First-principles data

cubic Rb₂WCl₆ in No. 225 | DFT (r2SCAN) | B_0: 16 GPa
tetragonal Fe₂CoNi₂ in No. 107 | MEAM (force field) | B_0: 188 GPa
orthorhombic AgCuSn₂ in No. 58 | MACE-MPA-0 (machine-learned potential) | B_0: 58 GPa
Rh2InGe3 in Fmm2 | PET-MAD-S 1.6 (machine-learned potential) | B_0: 127 GPa
trigonal InGa₃Al₂N₆ in No. 156 | SevenNet-0 (machine-learned potential) | B_0: 175 GPa
hexagonal InAlS₃ in No. 194 | SevenNet-l3i5 (machine-learned potential) | B_0: 80 GPa
orthorhombic LaSc₃N₄ in No. 65 | DFT-PBE | B_0: 167 GPa
tetragonal Cu₂Co₃Ni₃ in No. 99 | SevenNet-0 (machine-learned potential) | B_0: 163 GPa